DFT results

We ran PBEsol ΔSCF on r²SCAN geometries on a pair made of an oxygen-site vacancy and a substitutional magnesium impurity at the silicon site (V<sub>O</sub>–Mg<sub>Si</sub>) in α-quartz silica (#154) (charge 0, atom: O with 3 Si at 1.77 to 1.82 Å, 1.8 Å from the defect) (remark: such values missed their lab check; an unsure alignment) and found that its change in oxygen 1s binding energy from its perfect-crystal value is 2.37 eV.